DFT results

W3ReFe8 (P3m1, #156) was studied in SevenNet-0 (machine-learned potential), where its G_Hill equals 79.60 GPa, its isotropic Young's modulus in the Voigt–Reuss–Hill (VRH) scheme equals 216.6 GPa, its c11 equals 397.9 GPa, its c12 equals 207.5 GPa, its c13 equals 178.0 GPa and its c33 equals 407.4 GPa.
Na4Au3 (Cmmm, #65) was studied in GGA-PBEsol, where its first-shell Au bond distance (max.) equals 3.067 Å.
Within GGA-PBE, ordered PbS0.5Se0.5 (R-3m, #166) is found to have a volume of 29 Å³ per atom.
ordered Hf0.75Ti0.25N (I4/mmm, #139) (+2.4% biaxial strain in the (001) plane) was studied in GGA-PBE, where its volume equals 12 Å³ per atom.
Within GGA-PBEsol, ordered In0.5Al1.5O3 (Cm, #8) (+0.8% biaxial strain in the (001) plane) (remark: doubtful) is found to have a mh* (harmonic average over directions) of 1.463 mₑ.
Sr2TiSnO6 (I4/m, #87) (+1.5% uniaxial strain along [001]) was studied in rigid-ion Morse (force field), where its volume equals 13 Å³ per atom.
Within GGA-PBE, ordered TiSi0.5Ge1.5 (C222, #21) (+2% biaxial strain in the (001) plane) (remark: doubtful: the average over energy may be far from the value at the Fermi level itself, and can even change the other way) is found to have a density of states within about 0.4 eV of the Fermi energy of 0.360 states/eV per atom.
Within DFT-LDA, ordered Cd0.5Zn0.5O (Cmmm, #65) is found to have a volume of 14 Å³ per atom.
Within HSE06@PBE, NaLiBi2O6 (R3, #146) (on the lattice of NaLiNb2O6) is found to have a computed Eg^dir of 3.141 eV.
chromous oxide (CrO) (P42/mmc, #131) was studied in r²SCAN, where its magnetic moment equals 0.0 μB per atom.
MnFe2 (C2/m, #12) (-2.25% uniaxial strain along [100]) was studied in MEAM (force field) (remark: doubtful), where its energy relative to the unstrained structure equals 2.006 meV/atom and its applied uniaxial stress (σ > 0 for tension) equals -2.017 GPa.
YSi2VO8 (I-4m2, #119) was studied in DFT-LDA, where its volume equals 10 Å³ per atom.